First-principles data

Bi25VO40 (C2)
functional: r²SCAN
formation energy: -1.36 eV/atom

HfTi2O6 (C2/m)
functional: r²SCAN+U
formation energy: -3.44 eV/atom

Fe2MoAl (Fm-3m)
functional: r²SCAN
formation energy: -0.11 eV/atom

Ge2Te3 (P-3, #147)
functional: r²SCANh
formation energy: -0.08 eV/atom